First-principles data

(N$_{2}$)_i in a-InGaO (In:Ga = 3:1); HISS (remark: a learned potential made the glass; not checked against measurements; a lower hop is often missed; one hop doesn't show how mobile it is); standard deviation across sites next to voids of the minimum single-jump diffusion barrier of N$_{2}$ (q = 0) 1.07 eV
interstitial N$_{2}$ in amorphous InGaZnO_x (In:Ga:Zn = 5:1:3); DFT-HSE06 (remark: a learned potential made the glass; not checked against measurements; a lower hop is often missed; one hop doesn't show how mobile it is); standard deviation across sites next to voids of the minimum single-jump diffusion barrier of N$_{2}$ (q = 0) 0.82 eV
molecular O$_{2}$ interstitial defect in a-InGaZnO$_{4}$; HSE06 (relaxed in HSE06) (remark: a learned potential made the glass; not checked against measurements; it may sooner change its charge at most sites; a lower hop is often missed; one hop doesn't show how mobile it is; the sites that gave a value needn't be typical); standard deviation across sites next to voids of the minimum single-jump diffusion barrier of O$_{2}$ (q = 0) 0.82 eV
interstitial O$_{2}$ in amorphous InGaZnO_x (In:Ga:Zn = 3:2:1); DFT-r2SCAN (remark: a learned potential made the glass; not checked against measurements; it may sooner change its charge at most sites; a lower hop is often missed; one hop doesn't show how mobile it is; the sites that gave a value needn't be typical); standard deviation across sites next to voids of the minimum single-jump diffusion barrier of O$_{2}$ (q = 0) 0.19 eV